Within PET-MAD-S 1.6 (machine-learned potential), monoclinic InGaB3Sb5 (space group Cm, No. 8) is found to have a volume of 22.6 Å³/atom. hexagonal Zr5Pb3As (space group P6_3/mcm, No. 193) was studied in r2SCAN meta-GGA, where its lattice constant a equals 8.752 Å and its lattice constant c equals 6.041 Å. Within LAK, a Li atom occupying a Mo lattice site (Li_Mo) in hexagonal MoTe2 (1 out of 8) (remark: doubtful: the moment doesn't fit the electron count, so bands are partly filled on this k-mesh) is found to have a theoretical gap between filled and empty levels of 0.000 eV. Within HSE12s, Bi substituting for Te (site 7 of 8) in MgCd6HgTe8 (space group Pm) (1 in 16) (remark: doubtful: a missing or small moment may come from starting with too little spin, or none) is found to have a theoretical widest gap near the Fermi level of 0.864 eV, a net spin moment of the cell of 0.000 μB and a largest spin moment on one atom of 0.000 μB. Within r2SCAN meta-GGA, a neutral Y-on-Zn antisite defect (Y_Zn) in cubic YScZnIn (space group F-43m, No. 216) (32-atom supercell) is found to have a mean outward shift of the defect site's first shell of neighbours of 0.154 Å and a largest shift of a host atom of 0.163 Å. Within HSE03, a neutral Si-site vacancy (V_Si) (site 3 of 7) in triclinic Sn8Si7C (space group P1, No. 1) (32-atom supercell) is found to have a density of states within about 0.4 eV of the Fermi level of 0.158 states/eV per atom. A Se atom occupying a Sb lattice site (Se_Sb) (site 1 of 4) in monoclinic In3AlAs2Sb2 (space group Cm, No. 8) (1 out of 8) was studied in rev-vdW-DF2 (remark: doubtful: it includes the strain energy of another functional's geometry), where its substitution energy equals -0.59 eV. A Zn atom occupying a Co lattice site (Zn_Co) in L21 TaCo2Al (1 out of 16) was studied in GGA-PBEsol, where its density of states within about 0.4 eV of the Fermi level equals 0.527 states/eV per atom, its spin polarisation near the Fermi level equals -8.96 %, its net spin moment of the cell equals 14.54 μB and its largest spin moment on one atom equals 1.047 μB.